Simulation summary

Cd4ZnSe2Te3 (Imm2), (010) surface, 6.6 Å film | BEEF-vdW | CBM depth below vacuum: 4.25 eV